Computed values

Mg3STe2 (space group Imm2, orthorhombic)
functional: DFT-PBEsol
average volume per atom: 29.3 Å³ per atom